Calculated properties

Formula; Symmetry; Case; Functional; Result
Si5C; P3m1; -; HSE; formation enthalpy 0.29 eV/atom
Cu₂CaSr; Fm3̄m, No. 225; -; HSE; calculated band gap 0.00 eV
WMo3Se8; P-6m2; -0.75% uniaxial strain along [11-20]; rVV10; "strain energy Es 0.586 meV atom⁻¹; σ (uniaxial, tension positive) -1.184 GPa"
InLa₂SrN; P4/mmm, No. 123; -; GGA-PBEsol; V/N 26.6 Å³ per atom